Calculated properties

Within r²SCAN-D4/SMD//B3LYP-D4 with no outer waters and a literature proton hydration energy, the solution-phase equilibrium [Co(C2H5O7P2)(H2O)4]⁻ ⇄ [Co(C2H4O7P2)(H2O)4]²⁻ + H⁺ (solvent: water) (ligand, in any protonation state: 1-hydroxyethane-1,1-diphosphonate) (remark: the same calculation in ωB97M-V/SMD missed its lab check; the method's mean absolute error on like measurements is 4.0 log units) is found to have an acidity constant pK_a at 25 °C of 10.2.
gaseous PbF (name: lead monofluoride) was studied in ωB97M-V//ωB97X-D3(BJ) (remark: not checked against measurements), where its IE_v equals 7.60 eV, its AIE equals 7.53 eV, its vertical electron affinity (VEA) equals 0.82 eV, its adiabatic electron affinity Eea equals 0.92 eV and its anion VDE equals 0.97 eV.
Within r2SCAN, Cl trapped at a vacancy of Al in RhAl (space group Pm-3m) (Cl next to 8 Rh and 6 Al) is found to have a shortest Cl-Rh interatomic distance of 2.69 angstrom, a shortest Cl-Al interatomic distance of 2.98 angstrom and a d(Cl–V_Al) with the vacancy at the nearest ideal Al site of 0.00 angstrom.
Al(C2H5)3Cl* + TiCl3* -> Al(C2H5)2Cl* + Ti(C2H5)Cl3* on γ-TiAl(110) with Al termination was studied in rev-vdW-DF2 (remark: this method missed its lab check; the barrier may be too low, as DFT didn't follow the whole path), where its activation barrier from reactants adsorbed at infinite separation equals 0.32 eV.
One impact of a neutral 15 eV Ar atom on monolayer MoS2 (incident along the normal, on a line that passes 1.44 Å from S at the top and 1.89 Å from S at the top, slab at 0 K) was studied in PBEsol molecular dynamics (remark: not checked against measurements; one trajectory, not a mean), where its reflected Ar kinetic energy equals 5.04 eV and its E_f/Ei of the scattered Ar equals 33.6 %.
MoOCl4 adsorbed on dehydrated a-SiO2 (1.4 free OH nm⁻², strained and exposed Si) (1.45 nm² cell, gas at 10 Pa) was studied in transition-state theory on ωB97M-V//r²SCAN+rVV10 (remark: not checked against measurements; one patch of a glass that a learned potential made; the slab has a lower form), where its log10 of the equilibrium fractional coverage of the molecular (non-dissociated) precursor state at 250 °C, ignoring its reactions equals -5.8.
A surface Ni atom (bonded to 6 Al and 4 Ni, and to Sn of the adsorbate; 0.2 Å below the adsorbate-free surface's top heavy atom) beside intact adsorbed SnCl4 on clean (110)-oriented NiAl surface (coverage 1.08 per nm²) was studied in RPBE ΔSCF on r²SCAN+rVV10 geometries (remark: its lab check passed, but had no case like this; partly dissociated, with a bond stretched by over 18%; at best metastable, as a reacted form is lower), where its Ni 2p3/2 XPS peak position on a Fermi-referenced binding-energy scale calibrated with one measured line equals 853.01 eV and its ΔEB(Ni 2p3/2) relative to the substrate line equals 0.14 eV.
a lone Mo adatom on two epitaxial Ru monolayers strained to the in-plane lattice of the underlying Ir(111) was studied in r²SCAN+rVV10 (remark: not checked against measurements; the program warned about an electronic state; the added element's arrangement is assumed), where its ΔE_hop, easy direction equals 0.579 eV.
Within HISS, a C dangling bond back-bonded to three Si atoms near the interface of SiO2 on the polar (0001) and (000-1) faces of 4H-SiC (0.8 Å into the 4H-SiC from interface 2, the C face, (000-1), of 4H-SiC against SiO2, total charge 0, reaction: C• + H2 → C-H + H) (remark: one path at one site in one model; the same calculation in HSE06 missed its lab check) is found to have an activation barrier in the forward direction of 0.13 eV.
Within transition-state theory on r²SCAN+rVV10, the reaction Mg-O + H2O → Mg-OH + H-O of one molecule with one Mg-O bond in amorphous CaMgSi2O6 (at one 1.97 Å bond picked as typical, with the attacked Mg bonded to 6 O, and the leaving O to 1 Si, 1 Mg and 1 Ca at angles of 101° and 129° to the bond) (remark: not checked against measurements; a learned potential made the glass; other bonds change too; includes the molecule's move from another atom, where it may react more easily; the attacked bond doesn't fully break; no tunnelling or back reaction) is found to have a log10 prefactor (s⁻¹, incl. ZPE term, 25 °C) of 13.5, a log10 prefactor (s⁻¹, incl. ZPE term, 400 °C) of 13.4 and a log10 prefactor (s⁻¹, incl. ZPE term, 900 °C) of 13.5.
Within B3LYP-D4/C-PCM, Si–H bond oxidation by peracetic acid (PAA) in water for the Si(GeH3)F2-H cluster model of SiGe (3 further explicit waters, etchant at 1 mol/L, multistep oxidation) (remark: this method missed its lab check) is found to have a ΔG(lower → upper point) at T = 25 °C using the barrier-determining pair from ωB97M-V of 59.0 kJ/mol.
Within r²SCAN+rVV10, a Cl atom (in Cl3Hf; bonded to Hf; one of 3 alike) of reacted HfCl4 (split into Cl3Hf (on Si) and Cl (on Si)) on bare Si(111), with adatoms and rest atoms (2×2) (coverage 0.65 per nm²) (remark: the real surface's full reconstruction is left out; other products may be lower) is found to have a bond distance R(Cl–Hf) of 2.37 angstrom and a vertical distance above the highest heavy atom of the adsorbate-free surface of 1.5 angstrom.
Within PBEsol ΔSCF on HSE06 geometries, an O atom (bonded to 2 Si at 1.63 to 1.66 Å with an angle of 130°; 3.4 Å from the defect's centre; 0.8 Å into the amorphous SiO2 from the interface) at a Si dangling bond (backed by two Si and one Ge) (charge 0; spin moment 1 μB; 0.8 Å into the Si0.5Ge0.5 from the interface) in a stack of Si0.5Ge0.5(001)/SiO2 heterostructure with the Si0.5Ge0.5 epitaxially strained to Si (remark: atoms' shifts narrowly missed their lab check; one small model of the interface; the alloy is an ordered stand-in) is found to have a contribution of initial-state effects to the oxygen 1s XPS shift compared with the same atom without the defect of -0.01 eV and a final-state contribution to the O 1s core-level shift relative to the same atom without the defect of -0.06 eV.
Within TASK, an O vacancy with added H near the interface of amorphous Al2O3 on amorphous InGaZn4O7 (0.1 Å into the amorphous Al2O3 from interface 1) (remark: one site in one model; shallow levels aren't counted; the passivant doesn't stay bonded at the defect; a nearby site is lower; a lower state of another sort isn't counted; includes a wider rearrangement of the stack) is found to have a preferred charge state for a Fermi level at the valence band top of amorphous InGaZn4O7 of 3 e and a thermodynamically stable charge state for EF at the a-InGaZn4O7 CBM of 1 e.
the aqueous cleavage of the Hf-O bond of Hf(OH)3-OTi(OH)3 (a cluster model of doped or mixed HfO2) by water (3 further explicit waters, in pure water, hydrolysis) was studied in ωB97M-V/SMD//B3LYP-D4 (remark: this method missed its lab check; the metal has fewer neighbors than in many solids, so may react far more easily than its film; the metal may hold too few waters; ωB97M-V's barriers on metals are below measured ones; forms with a further bridge, which can be much lower, were left out), where its Gibbs free energy of activation ΔG‡ at 25 °C for the greatest climb from the reactants or any previously reached minimum equals 76.4 kJ/mol and its log10(k_Eyring/s⁻¹) per bond at 25 °C in pure water equals -0.6.
a polar o-phase (Pca21) HfO2 (011) film with 8 layers of metal ions and vacuum on both sides (polar axis c, with 2 × (F⁻ added on the positive face and O replaced by F on the negative face) per 37 Å² cell) was studied in r²SCAN+rVV10 (remark: not checked against measurements; it may have no barrier to the lower form; only metastable), where its avg. cation Bader charge, cation layer no. 7 from positive polar face equals 2.67 e and its avg. cation Bader charge, cation layer no. 8 from positive polar face equals 2.60 e.